DFT results

According to r2SCAN, Sn substituting for Si in A15 Mo3Si (space group Pm-3n) (1 in 8) has a D(E) averaged from about 0.4 eV below to about 0.4 eV above E$_F$ of 0.472 states/eV per atom.

According to r2SCAN+SOC, a neutral Rh interstitial in Ca2TiRh4As3 (space group P-4m2) (30-atom cell) has a D(E) averaged from about 0.4 eV below to about 0.4 eV above E$_F$ of 0.532 states/eV per atom.

According to PBEsol, the Mn$_{\mathrm{Sc}}$ defect in NiAs-type ScTe (1 in 18) has a D(E) averaged from about 0.4 eV below to about 0.4 eV above E$_F$ of 0.766 states/eV per atom, a spin polarization near E$_F$ of -5.67 % and a largest single-site spin moment (m$_{max}$) of 3.904 μB.

At the HSE06 level, the B$_{\mathrm{Ge}}$ defect in orthorhombic Cu$_2$GeSe$_3$ (space group Imm2) (1 in 5) shows a D(E) averaged from about 0.4 eV below to about 0.4 eV above E$_F$ of 0.163 states/eV per atom.

According to HSE12s, tetragonal ZrNb$_5$Ir$_2$ (space group P$\bar{4}$m2) has a D(E) averaged from about 0.4 eV below to about 0.4 eV above E$_F$ of 0.431 states/eV per atom.

According to PBEsol, the O$_{\mathrm{N}}$ defect (site 1 of 5) in rhombohedral Hf$_2$TiV$_2$N$_5$ (space group R3m) (1 in 20) has a D(E) averaged from about 0.4 eV below to about 0.4 eV above E$_F$ of 0.471 states/eV per atom, a spin polarization near E$_F$ of 1.17 % and a largest single-site spin moment (m$_{max}$) of 0.851 μB.

At the HSE06 level, the Ta$_{\mathrm{Zr}}$ defect (6-fold site) in hexagonal Zr$_4$C$_3$P (space group P6$_3$/mmc) (1 in 24) shows a D(E) averaged from about 0.4 eV below to about 0.4 eV above E$_F$ of 0.164 states/eV per atom.

At the r2SCAN level, Ca2Mg3Y (space group P4/mmm) shows a D(E) averaged from about 0.4 eV below to about 0.4 eV above E$_F$ of 0.864 states/eV per atom.